Computed values

1. alpha-AgGaO2, titanium replacing silver, sublattice concentration 1/7: SCAN+rVV10 (remark: doubtful: the moment doesn't fit the electron count, so bands are partly filled on this k-mesh) cell spin magnetic moment 2.534 μB, maximum local spin moment 1.434 μB
2. HgZn4S5 (I-4), neutral Hg vacancy, 40-atom cell: DFT (r2SCAN) (remark: doubtful: the moment doesn't fit the electron count, so bands are partly filled on this k-mesh) cell spin magnetic moment 1.185 μB, maximum local spin moment 0.128 μB
3. tetragonal AgZn2AlS4 (I-42m, no. 121), gold replacing zinc, sublattice concentration 1/8: WC cell spin magnetic moment 0.968 μB, maximum local spin moment 0.198 μB
4. FrLiZnPo2 (I-4m2), Sb substituting for Po, 1 in 10: DFT (r2SCAN) cell spin magnetic moment 1 μB, maximum local spin moment 0.312 μB
5. Cu3Nb2O8 (P-1), Rh substituting for Nb, 1 in 4: PBEsol+U (remark: not the ground state) cell spin magnetic moment 4 μB, maximum local spin moment 0.671 μB
6. r-BN (R3m, no. 160), neutral hydrogen interstitial, 50-site supercell: r²SCAN+rVV10 cell spin magnetic moment 1 μB, maximum local spin moment 0.049 μB
7. Zn3Al2O6 (R3m), neutral Zn vacancy (site 2 of 3), 44-atom cell: DFT (r2SCAN) cell spin magnetic moment 1.999 μB, maximum local spin moment 0.445 μB
8. monoclinic KFeTi2O6 (C2/c, no. 15), fluorine replacing oxygen (site 3 of 3), sublattice concentration 1/24: DFT (PBEsol) (remark: not the ground state) cell spin magnetic moment 19 μB, maximum local spin moment 3.539 μB
9. rhombohedral ZnO (R3m, no. 160), nitrogen replacing oxygen (site 3 of 4), x_N = 25%: DFT (r2SCAN) (remark: doubtful) cell spin magnetic moment 0.317 μB, maximum local spin moment 0.218 μB
10. monoclinic K4AuCuAs2 (C2/m, no. 12), mercury replacing gold, sublattice concentration 1/4: DFT (r2SCAN) (remark: doubtful: the moment doesn't fit the electron count, so bands are partly filled on this k-mesh) cell spin magnetic moment 0.750 μB, maximum local spin moment 0.071 μB
11. tetragonal BPSe4 (I-4, no. 82), neutral selenium on the boron site, 30-site supercell: mBJ (remark: doubtful) cell spin magnetic moment 1 μB, maximum local spin moment 0.284 μB
12. monoclinic ordered Mg0.5Zn0.5Se (Cm, no. 8), aluminum replacing zinc (site 1 of 2), in-plane biaxial strain of +0.8%, (10-10) orientation (pseudocubic {211}), 1-in-8 substitution: hybrid DFT (HSE06) (remark: doubtful) cell spin magnetic moment 0.000 μB, maximum local spin moment 0.000 μB
13. tetragonal Sc2FeS4 (I41/amd, no. 141), cobalt replacing iron, sublattice concentration 1/4: HISS cell spin magnetic moment 15 μB, maximum local spin moment 3.515 μB
14. trigonal Al6P2As3Sb (P3m1, no. 156), neutral vacant aluminum site (site 5 of 6), 48-site supercell: DFT (PBEsol) (remark: doubtful: the moment doesn't fit the electron count, so bands are partly filled on this k-mesh) cell spin magnetic moment 0.778 μB, maximum local spin moment 0.218 μB
15. orthorhombic CaTiO3, bismuth replacing calcium, x_Bi = 12.5%: M08-SO (remark: doubtful) cell spin magnetic moment 0.500 μB, maximum local spin moment 0.079 μB
16. α-TeO2 (P41212, no. 92), phosphorus replacing oxygen, x_P = 3.12%: r²SCAN-L cell spin magnetic moment 1 μB, maximum local spin moment 0.340 μB
17. monoclinic WVS2Se2 (Pm, no. 6), neutral sulfur interstitial, 24-site supercell: HSE06+D3(BJ) cell spin magnetic moment 4.138 μB, maximum local spin moment 1.202 μB
18. cubic MgZrIrAl (F-43m, no. 216), tantalum replacing zirconium, sublattice concentration 1/8: hybrid DFT (HSE06) (remark: doubtful) cell spin magnetic moment 0.250 μB, maximum local spin moment 0.030 μB
19. tetragonal MnHgC4N4S4 (I-4, no. 82), arsenic replacing sulfur, sublattice concentration 1/8: DFT (PBEsol) cell spin magnetic moment 11 μB, maximum local spin moment 3.857 μB
20. triclinic V2AgO6 (P-1, no. 2), neutral vanadium on the silver site, 36-site supercell: DFT (LDA) cell spin magnetic moment 0.000 μB, maximum local spin moment 0.000 μB
21. Rb5Co2O4 (P-1), Ir substituting for Co (3-fold site), 1 in 8: DFT (r2SCAN) cell spin magnetic moment 18 μB, maximum local spin moment 2.349 μB
22. trigonal RuRhCo (P3m1, no. 156), zinc replacing rhodium, sublattice concentration 1/9: DFT (PBEsol) (remark: doubtful) cell spin magnetic moment 13.97 μB
23. K2Li2SSe (P4mm), P substituting for S, 1 in 4: rMS-RPBEl cell spin magnetic moment 1 μB, maximum local spin moment 0.305 μB
24. cubic ordered Sr0.25Ca0.75O (Pm-3m, no. 221), scandium replacing strontium, sublattice concentration 1/4: DD-RSH-CAM (remark: doubtful) cell spin magnetic moment 0.000 μB, maximum local spin moment 0.000 μB